DFT results

| crystal | system | theory | remark | q_Si (IAO, ground state) [e] |
|---|---|---|---|---|
| SiO2 on (001)-oriented Si with 1.5% compressive biaxial strain applied | Si atom (bonded to 4 Si at 2.34 to 2.56 Å; 2.1 Å from the defect's centre; 6.3 Å into the Si from the interface) at a Si vacancy (charge -2; 7.7 Å into the Si from the interface) in a stack | HSE06 hybrid DFT | one small model of the interface | -0.10 |